We ran r²SCAN on Y6SiSe5 in C2/m, no. 12 and found that its λ_dip (reflectance) is 620 nm and its dip reflectivity R_dip is 12 %.